DFT results

When wurtzite BeS (+2% biaxial strain in the (0001) plane, other dimensions held) is calculated with HSE06, the theoretical smallest valence-to-conduction band gap at the same k-point is 5.987 eV.

When Ti3MoRu2 (space group P4/mmm) is calculated with HSE06, the bulk modulus is 223 GPa.

When AgLaPt (space group P4/nmm, tetragonal) (on the lattice of MgLaPt) is calculated with HSE06, the D(E) averaged from about 0.2 eV below to about 0.2 eV above E_F is 0.380 states/eV per atom.

We ran SevenNet-0+D3(BJ) (machine-learned potential) on HfTi3Se8 (space group P1) (remark: doubtful: it relaxed to a cell whose proportions differ from the given one's by over 8%) and found that its bulk modulus is 60 GPa.

When MgYAu2Cd2 (space group P-3m1, trigonal) is calculated with HSE06, the formation energy per atom is -0.51 eV/atom.

We ran SOGGA11 on Ag2Sb (space group C2/c, monoclinic) and found that its formation energy per atom is 0.01 eV/atom.

When Nb2O5 (space group C2/m, monoclinic) (-0.8% uniaxial strain along [100]) is calculated with r2SCAN, the static dielectric constant κ is 40.0. Experimentally, unstrained Nb2O5 (amorphous) has a static permittivity of 40.

When BaAsO3 (space group Fm-3m) is calculated with PBEsol (remark: doubtful: two programs disagree under PBEsol), the lowest zone-center optical phonon frequency (negative if imaginary) is -193.5 cm-1.

When NiAuSn2 (space group P-3m1, trigonal) is calculated with r2SCAN, the D(E) averaged from about 0.2 eV below to about 0.2 eV above E_F is 0.425 states/eV per atom, the ⟨v_F⟩ is 7.734 10⁵ m/s, the ħω_p (directional average) is 6.439 eV, the unscreened plasma energy in the basal plane is 7.048 eV, the Drude plasma energy ħω_p along the c axis is 5.001 eV and the ρ_0λ averaged over transport directions is 10.53 10⁻¹⁶ Ω m².

We ran r2SCAN on CaMo2O4 (space group I41/amd, tetragonal) (+2.4% uniaxial strain along [100]) and found that its theoretical E_gap is 0.84 eV.

We ran PBEsol on ScSbF6 (space group C2/m, monoclinic) (remark: without LO-TO splitting) and found that its ω_max(Γ) is 580 cm-1.

We ran LDA on In2Ga2BAs5 (space group I-4m2, tetragonal) (+4.5% uniaxial strain along [110]) and found that its mean atomic volume is 22.6 A^3/atom.

We ran r2SCAN on Cu2PtIn (space group I4/mmm) and found that its D(E) averaged from about 0.2 eV below to about 0.2 eV above E_F is 0.327 states/eV per atom, its ⟨v_F⟩ is 10.56 10⁵ m/s, its ħω_p (directional average) is 8.100 eV, its unscreened plasma energy in the basal plane is 8.066 eV, its ρ_0λ averaged over transport directions is 7.981 10⁻¹⁶ Ω m² and its product of resistivity and electron mean free path in the ab plane is 8.304 10⁻¹⁶ Ω m².

When Ba2CuZnO4 (space group P4/mmm, tetragonal) is calculated with SevenNet-l3i5 (machine-learned potential) (remark: without LO-TO splitting), the ω_max(Γ) is 767 cm-1.

When Ba10CaLa (space group I4/mmm, tetragonal) (+1% biaxial strain in the (100) plane) is calculated with MACE-MPA-0 (machine-learned potential), the lowest zone-center optical phonon frequency (negative if imaginary) is 25.98 cm-1.

When LiCd2InTe3Se (space group Cm, monoclinic) is calculated with HSE06, the theoretical E_gap is 1.86 eV.